reaction Mo((CH3)3CN)2(N(CH3)2)2* → Mo((CH3)3CN)(N(CH3)2)2* + (CH3)3CN* on Si-terminated tetragonal MoSi2(112) by r2SCAN+rVV10//rev-vdW-DF2 (remark: the same calculation in rev-vdW-DF2 missed its lab check; only an estimate, as no saddle converged) => energy barrier for the surface reaction from the adsorbed initial state 1.88 eV, transition-state energy relative to the gas-phase reactant -1.59 eV
CH₂N(CH₂)NH₂* fragmentation step giving CH₂NCH₂* + NH₂* on an Cu(111) slab by rev-vdW-DF2 (remark: this method missed its lab check) => energy barrier for the surface reaction from the adsorbed initial state 0.83 eV
*SiH₄ → *SiH₃ + *H on the Ni/Si-terminated NiSi(111) facet by r2SCAN+rVV10//rev-vdW-DF2 (remark: the same calculation in rev-vdW-DF2 missed its lab check; the saddle is mainly another motion than the bond's breaking) => energy barrier for the surface reaction from the adsorbed initial state 0.15 eV, transition-state energy relative to the gas-phase reactant -0.13 eV
*CH₂CHC → *CHCHC + *H on the N/Ti-terminated TiN(100) facet by rev-vdW-DF2 (remark: this method missed its lab check) => energy barrier for the surface reaction from the adsorbed initial state 1.24 eV
reaction Si2H6* → SiH3SiH2* + H* on Si-terminated CoSi2(111) precovered with 5.4 SiCl per nm², simulation cell of 1.12 nm² in the surface plane by rev-vdW-DF2 (remark: this method missed its lab check on clean surfaces' barriers) => energy barrier for the surface reaction from the adsorbed initial state 0.67 eV, ETS − E(separately adsorbed products) 1.32 eV, transition-state energy relative to the gas-phase reactant 0.19 eV
SiBr₂N(CH₃)₂* dissociation to N(CH₃)₂* + SiBr₂* on TaSi₂(101̄2)-Si by RPBE//rev-vdW-DF2 => energy barrier for the surface reaction from the adsorbed initial state 0.85 eV
the reaction Al(CH3O)Cl* → AlCl* + CH3O* on Al-terminated Al3Ta(110) by RPBE//rev-vdW-DF2 (remark: the saddle has no imaginary mode on a rigid slab) => energy barrier for the surface reaction from the adsorbed initial state 0.78 eV
CH₃NHCH(ads) → CH₃NHC(ads) + H(ads) on Si-terminated RhSi(011) (MnP type, axes b < a < c) by optB88-vdW//rev-vdW-DF2 (remark: the same calculation in rev-vdW-DF2 missed its lab check) => energy barrier for the surface reaction from the adsorbed initial state 1.50 eV
surface reaction C4(star, ad) → CCC(ad) + C(ad) on the Si-terminated Mo₃Si(110) slab, star-C4: three bare carbon atoms around a fourth by optB88-vdW//rev-vdW-DF2 (remark: the same calculation in rev-vdW-DF2 missed its lab check; the surface itself rearranges) => energy barrier for the surface reaction from the adsorbed initial state 0.30 eV
the reaction cyclo[CH2CH2CH2CH2CHCH]* → cyclo[CH2CH2CH2CHCHCH]* + H* on Ru(10-11) by RPBE//rev-vdW-DF2 => energy barrier for the surface reaction from the adsorbed initial state 0.42 eV, transition-state energy relative to the gas-phase reactant 0.11 eV
CH₃NH* → CH₂NH* + H* on Co(0001) by rev-vdW-DF2 (remark: this method missed its lab check) => energy barrier for the surface reaction from the adsorbed initial state 0.67 eV
breakdown of CH₂C already adsorbed on Al/Ir-terminated IrAl(110) into CH₂* and adsorbed C by rev-vdW-DF2 (remark: this method missed its lab check) => energy barrier for the surface reaction from the adsorbed initial state 2.06 eV
SiClF(ads) → SiCl(ads) + F(ads) on Si-terminated PtSi(011) (axes b < a < c) by r2SCAN+rVV10//rev-vdW-DF2 (remark: the same calculation in rev-vdW-DF2 missed its lab check) => energy barrier for the surface reaction from the adsorbed initial state 0.64 eV
cleavage of one O atom from adsorbed CH₂C(O)CHC(CH₂)O to form CH₂CCHC(CH₂)O* and O* on the Sc/Si termination of ScSi(010) (axes chosen so that c < a < b) by RPBE//rev-vdW-DF2 => energy barrier for the surface reaction from the adsorbed initial state 1.86 eV
reaction AlH(N(CH3)2)* → AlH* + N(CH3)2* on Al-terminated γ-TiAl(110) by RPBE//rev-vdW-DF2 => energy barrier for the surface reaction from the adsorbed initial state 0.70 eV
breakdown of the cyclopentadienyl complex Al(N(CH₃)₂)2(Cp) into Al(N(CH₃)₂)(Cp) and N(CH₃)₂ (all adsorbed) on the aluminum/cobalt-terminated (110) face of CoAl by rev-vdW-DF2 (remark: this method missed its lab check; the program warned about an electronic state) => energy barrier for the surface reaction from the adsorbed initial state 0.69 eV
the reaction CH2CHC* → CHCHC* + H* on Mo(110) by r2SCAN+rVV10//rev-vdW-DF2 (remark: the same calculation in rev-vdW-DF2 missed its lab check) => energy barrier for the surface reaction from the adsorbed initial state 0.44 eV
surface reaction CCHCHCC_ads → CCHCHC_ads + C_ads over Rh(211) by rev-vdW-DF2 (remark: this method missed its lab check) => energy barrier for the surface reaction from the adsorbed initial state 1.31 eV
the reaction SiCl3OH* → SiCl3* + OH* on Ru/Si-terminated CsCl-type RuSi(110) by optB88-vdW//rev-vdW-DF2 (remark: the same calculation in rev-vdW-DF2 missed its lab check; DFT didn't follow the whole path) => energy barrier for the surface reaction from the adsorbed initial state 0.78 eV, transition-state energy relative to the gas-phase reactant 0.17 eV
reaction Si(CH3)2(N(C(CH3)(NCH3))(CH3))* → Me-amd* + Si(CH3)2* on Ni(111), Me-amd: N,N'-dimethylacetamidinate by optB88-vdW//rev-vdW-DF2 (remark: the same calculation in rev-vdW-DF2 missed its lab check) => energy barrier for the surface reaction from the adsorbed initial state 0.29 eV
Al(N(CH₃)₂)Br* → AlBr* + N(CH₃)₂* on the Al-terminated Al₃Ti(110) surface by rev-vdW-DF2 (remark: this method missed its lab check) => energy barrier for the surface reaction from the adsorbed initial state 0.99 eV
decomposition of adsorbed Ta(NH)I₄ to adsorbed TaNI₄ and adsorbed H on the nitrogen-terminated (101̄1) face of ε-TaN by r2SCAN+rVV10//rev-vdW-DF2 (remark: the same calculation in rev-vdW-DF2 missed its lab check; only an estimate, as no saddle converged; further bonds break past the saddle) => energy barrier for the surface reaction from the adsorbed initial state 0.83 eV
reaction Al(MeCp)(CH3)* → Al(CH3)* + (MeCp)* on Al/Sc-terminated Al3Sc(111) by RPBE//rev-vdW-DF2 (remark: the saddle has no imaginary mode on a rigid slab; the top lies below the separated reactants or products) => energy barrier for the surface reaction from the adsorbed initial state -0.04 eV
the reaction Ir(MeCp)(chd)* → Ir(cyclo[C(CH2)CHCHCHCH])(chd)* + H* on Ir(111) precovered with 5.6 NH per nm², 1.61 nm² cell, chd: 1,3-cyclohexadiene by r2SCAN+rVV10//rev-vdW-DF2 (remark: the same calculation in rev-vdW-DF2 missed its lab check on clean surfaces' barriers; the layer has a lower arrangement that the search missed; the barrier may be too high, as the path starts above the reactants' lowest state; the search may have missed a lower arrangement of the layer) => energy barrier for the surface reaction from the adsorbed initial state 1.12 eV, transition-state energy relative to the gas-phase reactant -0.09 eV
reaction Ti(CH3CH(CH3)O)4* → Ti(CH3CH(CH3)O)3* + CH3CH(CH3)O* on Si-terminated C54-TiSi2(111) precovered with 17.6 Ti per nm², simulation cell of 1.82 nm² in the surface plane by rev-vdW-DF2 (remark: this method missed its lab check on clean surfaces' barriers; an adsorbed state may be short-lived; only an estimate, as no saddle converged) => energy barrier for the surface reaction from the adsorbed initial state 0.26 eV
reaction AlH3(N(CH3)3)* → AlH3* + N(CH3)3* on Al-terminated θ-CuAl2(001) by rev-vdW-DF2 (remark: this method missed its lab check) => energy barrier for the surface reaction from the adsorbed initial state 0.82 eV, transition-state energy relative to the gas-phase reactant -0.93 eV
reaction Al(CH3)2(Cp)* → Al(CH3)(Cp)* + CH3* on Al/Rh-terminated RhAl(110) by RPBE//rev-vdW-DF2 => energy barrier for the surface reaction from the adsorbed initial state 0.18 eV, transition-state energy relative to the gas-phase reactant -0.34 eV
*CH₂CNHCH → *CH₂CNHC + *H on the Co/Si-terminated CoSi(100) facet by rev-vdW-DF2 (remark: this method missed its lab check) => energy barrier for the surface reaction from the adsorbed initial state 0.85 eV
the reaction Ir(Cp)* → Ir(cyclo[CCHCHCHCH])* + H* on Si-terminated IrSi(011) (axes b < a < c) by RPBE//rev-vdW-DF2 => energy barrier for the surface reaction from the adsorbed initial state 1.93 eV
the reaction CH3NHCH* → CH3NHC* + H* on W(110) by r2SCAN+rVV10//rev-vdW-DF2 (remark: the same calculation in rev-vdW-DF2 missed its lab check) => energy barrier for the surface reaction from the adsorbed initial state 0.26 eV
SiH₂F_ad → SiH₂_ad + F_ad on δ-Ni₂Si (100) (Ni-terminated, axes b < a < c) by rev-vdW-DF2 (remark: this method missed its lab check) => energy barrier for the surface reaction from the adsorbed initial state 1.24 eV
Si₂Cl₆* dissociation to 2 SiCl₃* on the Si termination of NiSi₂(111) by r2SCAN+rVV10//rev-vdW-DF2 (remark: the same calculation in rev-vdW-DF2 missed its lab check; a lower path, on which other bonds change too, may exist; only an estimate, as no saddle converged) => energy barrier for the surface reaction from the adsorbed initial state 1.26 eV, transition-state energy relative to the gas-phase reactant 0.75 eV